Computed values

r2SCAN+rVV10 gives the band of the Si-N stretch of NH2 bonded to Si (mixed with the motion of the slab's own bonds; the higher in wavenumber of 2 such; 2 modes per cell) at the reacting site before the step N-H* + N-Hf(NH2)3* → (N)2Hf(NH2)2* + NH3 (earlier: HfCl4 binds at N-H and loses Cl as HCl, then NH3 replaces the grafted group's Cl with NH2, releasing HCl (three times)) on (0001) face of beta-Si3N4 carrying 6.0 NH2 sites and 6.0 NH sites per nm² (simulation cell of 1.5 nm²) (remark: not checked against measurements; less sure, as it couples to atoms that were held) an infrared intensity (per cell, field normal to the surface) of 72 km/mol.

r2SCAN+rVV10 gives the band of the bend of OH bonded to Hf and Si (mixed with the Si-O stretch of OH bonded to Si; bend of OH bonded to Si; 2 modes per cell) at the reacting site before the step Hf-O-H* + Ti(OMe)4 → Hf-O-Ti(OMe)3* + MeOH (earlier: HfCl4 binds at O-H and loses Cl as HCl, then H2O replaces the grafted group's Cl with OH, releasing HCl (three times)) on (101) surface of α-cristobalite SiO2 with 4.9 Q³ silanols/nm² (simulation cell of 1.6 nm²) (remark: not checked against measurements) an infrared intensity (per cell, field normal to the surface) of 16 km/mol.

rev-vdW-DF2 predicts that the band of the scissor of AsH2 bonded to Si (one mode per cell) at the reacting site after the step AsH3(g) → AsH2* + H* (at the two atoms of one dimer (bare Si and bare Sn)) on clean Si(001)-2×1 (2.4 nm² cell) (remark: not checked against measurements; the product may have lower forms) has an infrared intensity (per cell, field normal to the surface) of 0.2 km/mol.

r2SCAN+rVV10 gives the band of the Zn-C stretch of CH2 bonded to C and Zn (mixed with the Ga-O stretch of O bonded to Ga, In and Zn; one mode per cell) at the reacting site after the step O-H* + ZnEt2 → O-ZnEt* + C2H6 on a-InGaZnO4 surface at a coverage of 6.9 OH/nm² (simulation cell of 1.2 nm²) (remark: not checked against measurements; one small patch, and a learned potential made the glass; noisy force constants; the product may have lower forms) an infrared intensity (per cell, field normal to the surface) of 7.8 km/mol.

r2SCAN+rVV10 gives the band of the rock of CH3 bonded to Si (the highest in wavenumber of 4 such; 3 modes per cell) at the reacting site after the step SiMe3Cl → SiMe3* + Cl* on pristine (0001) facet of alpha-Al2O3 (simulation cell of 1.4 nm²) (remark: not checked against measurements; other bonds also changed, which the equation doesn't show; the product may have lower forms) an infrared intensity (per cell, field normal to the surface) of 63 km/mol.

GGA-PBEsol predicts that the band of the W-C stretch of C bonded to O and W (2 modes per cell) at the reacting site after the step W(CO)6 → W(CO)5* + CO* on adsorbate-free Ru(0001) (simulation cell of 1.0 nm²) (remark: not checked against measurements; the product may have lower forms) has an infrared intensity (per cell, field normal to the surface) of 4.7 km/mol.

r2SCAN+rVV10 predicts that the band of the torsion of OH bonded to Hf (mixed with the Hf-O stretch of OH bonded to Hf; 3 modes per cell) on hydroxylated monoclinic HfO2(-111), with 2.3 terminal OH and 2.3 bridging OH per nm² (1.3 nm² cell) (remark: not checked against measurements) has an infrared intensity (per cell, field normal to the surface) of 19 km/mol.